Within PBE, monoclinic Nb$_2$WVO$_8$ (C2/m) (remark: not the ground state) is found to have a volume of 11 Å³ per atom. Within MACE-MPA-0 (machine-learned potential), tetragonal Ba$_2$SrTi$_3$O$_9$ (P4mm) is found to have a volume of 13 Å³ per atom. monoclinic K$_2$Cr$_9$O$_{19}$ (C2/m) was studied in PBE+U, where its magnetic moment equals 0.6 μB per atom. InGa3B4O12 (R32) (-1.6% biaxial strain in the (0001) plane) was studied in MACE-MPA-0+D3(BJ) (machine-learned potential), where its energy relative to the unstrained cell equals 7.562 meV/atom and its mean in-plane stress, positive in tension equals -8.060 GPa. Ruddlesden–Popper Sr3Ti2O7 (I4/mmm) (-1% biaxial strain in the (001) plane) was studied in AM05, where its hole mass (harmonic mean over directions) equals 1.374 m_e. CoNiC2O6 (R-3) was studied in PBEsol, where its largest spin moment on one atom equals 2.494 μB. ZrSnO4 (Pnc2) (on the lattice of TiSnO4) was studied in r2SCAN0, where its calculated smallest direct gap equals 6.686 eV. Within PBE, hexagonal GeSiO$_4$ (P6$_3$) (-1.5% (0001) biaxial strain) is found to have a volume of 17 Å³ per atom. MoPt2-type WPt$_2$ was studied in PBEsol, where its formation energy equals -0.4 eV per atom. Within PBE, Ba2RuSnO6 (P4/mmm) is found to have a magnetic moment of 0.2 μB per atom. Within PBEsol+U, monoclinic MnFeP$_2$O$_6$ (Cm) (remark: doubtful) is found to have a density of states within about 0.2 eV of the Fermi level of 0.091 states/eV per atom and a spin polarisation near the Fermi level of -17.16 %. cubic Sr$_2$ZrFeO$_6$ (Fm-3m) (ε_[110] = -1.6%, uniaxial) was studied in PBE, where its volume equals 12 Å³ per atom. monoclinic Mg$_3$FeRh$_8$O$_{16}$ (Cm) was studied in PBE+U, where its volume equals 12 Å³ per atom. Within PBE, trigonal HgCdSe$_2$ (P3m1) (under 2 GPa) (remark: without LO-TO splitting) is found to have a highest zone-center phonon of 182 cm⁻¹. Within PBEsol, rhombohedral LuGa$_2$AlO$_6$ (R3) is found to have a formation energy of -2.7 eV per atom. monoclinic PdNi$_3$Ge$_4$ (Pm) was studied in PW91, where its density of states within about 0.2 eV of the Fermi level equals 0.294 states/eV per atom. monoclinic PbGe$_2$SiTe$_5$ (Cm) was studied in PBE, where its density equals 5.699 g/cm³, its mean distance to the nearest neighbour equals 2.720 Å, its lattice constant a equals 13.92 Å, its lattice constant b equals 6.042 Å, its lattice constant c equals 9.515 Å and its β of the conventional cell equals 132.1 °. Within r2SCAN, NaCuAs (P63/mmc) (on the lattice of NaAgAs) (remark: doubtful) is found to have a density of states within about 0.2 eV of the Fermi level of 0.457 states/eV per atom. Within PBEsol, tetragonal SrFeCO$_2$ (P4/mmm) (ε_[001] = -0.75%, uniaxial) is found to have a magnetic moment of 0.3 μB per atom. Within PET-OMAD-S (machine-learned potential), rhombohedral GeHf$_3$C$_3$Sn (R3m) (remark: without LO-TO splitting) is found to have a highest zone-center phonon of 712 cm⁻¹. Within r2SCAN, orthorhombic lanthanum aluminium oxide (Imma) (+3.6% (001) biaxial strain) is found to have an electron effective mass of 0.68 electron masses. Within PBEsol+D3(BJ), tetragonal Cd$_2$TeSe (P-4m2) (-3% (001) biaxial strain) is found to have a lowest optical phonon at the zone centre (negative if imaginary) of 13.06 cm⁻¹. orthorhombic WMo$_2$Si$_6$ (C222) (+1.5% (010) biaxial strain) was studied in SevenNet-0 (machine-learned potential), where its energy relative to the unstrained cell equals 4.064 meV/atom and its mean in-plane stress, positive in tension equals 3.184 GPa. Within PET-OMat-S (machine-learned potential), SrLaNi2S6 (Fm-3m) is found to have a longitudinal speed of sound in a polycrystal of 4.603 km/s, a transverse speed of sound in a polycrystal of 1.588 km/s and an elastic Debye temperature of 201.4 K.